At the LDA on r2SCAN+rVV10 geometries level, a free-standing ($\bar{2}$01) nanosheet of β-Ga$_{2}$O$_{3}$ (C2/m) containing 6 layers of cations (Miller indices referred to a 12.2 × 3.0 × 5.8 Å cell, 2×1 surface cell, 2 H$_{2}$O adsorbed per 45 Å² cell on each surface) (remark: not checked against measurements) shows an energy relative to the bulk β (C2/m) phase and free H2O at 0 K of -20.1 meV per cation.